DFT results

| crystal | symmetry | method | reflection dip wavelength λ_dip [nm] | reflectivity at the dip [%] |
|---|---|---|---|---|
| Au4CuSc | P4/mmm, #123 | DFT-r2SCAN | 390 | 43 |
| CrB-type scandium monosilicide | - | DFT-r2SCAN | 560 | 40 |
| ZrV4Mn5 | P4/mmm | DFT-r2SCAN | 470 | 47 |
| Al2Ca4Mg | R-3m, #166 | DFT-r2SCAN | 630 | 42 |
| AuORb4 | Cmcm, #63 | r2SCAN+rVV10 | 570 | 4 |
| C4Ca3Ni | C2/m, #12 | DFT-r2SCAN | 610 | 22 |
| AsS3Te4Y8 | R-3m, #166 | r2SCAN+rVV10 | 420 | 22 |
| MoGa5 | P6322 | DFT-r2SCAN | 740 | 55 |
| TiPdPtCu | I-4m2 | DFT-r2SCAN | 450 | 53 |
| pyrochlore ytterbium ruthenate | - | DFT-r2SCAN | 480 | 20 |
| Al3Gd3Ge2Rh | P-62m, #189 | DFT-r2SCAN | 480 | 47 |
| Ba2Ga2InSb4 | C2/m, #12 | r2SCAN+rVV10 | 690 | 44 |
| InPt2Rh | I-4m2, #119 | DFT-r2SCAN | 720 | 58 |
| Ba2ZnIn | P4/mmm | DFT-r2SCAN | 740 | 58 |
| ScRhPd2 | P4/mmm | DFT-r2SCAN | 600 | 46 |
| La3MgPd2 | P4/mmm, #123 | DFT-r2SCAN | 560 | 48 |
| B2CLaNiRh | I-4m2, #119 | DFT-r2SCAN | 620 | 48 |
| Br5CdPd | C2/c, #15 | r2SCAN+rVV10 | 400 | 12 |
| AgBa5Pt2 | I4/mcm, #140 | DFT-r2SCAN | 400 | 30 |
| CrMn2V | P4/mmm, #123 | DFT-r2SCAN | 480 | 43 |
| CNS2Y4 | P2/m, #10 | DFT-r2SCAN | 390 | 20 |
| YMg6Cu6 | Immm | DFT-r2SCAN | 440 | 48 |
| AsSc3Te2 | C2/c, #15 | DFT-r2SCAN | 680 | 22 |
| YMg2ZrAu4 | P4/mmm | DFT-r2SCAN | 500 | 39 |
| Au3Sn2Sb | C2/c | DFT-r2SCAN | 390 | 49 |
| AlRu2Y2 | Immm, #71 | DFT-r2SCAN | 530 | 49 |
| CaSi3SrZn | Fmmm, #69 | DFT-r2SCAN | 610 | 27 |
| MnNbSi2Y2 | P-4m2, #115 | DFT-r2SCAN | 660 | 44 |
| AsSbSn4Te2 | P2/m, #10 | r2SCAN+rVV10 | 560 | 70 |
| Ga2HfSc | Amm2, #38 | DFT-r2SCAN | 460 | 34 |
| NiP2Sr2 | C2/m, #12 | DFT-r2SCAN | 400 | 28 |
| Zr4Ru3Pd | Pmmm | DFT-r2SCAN | 440 | 45 |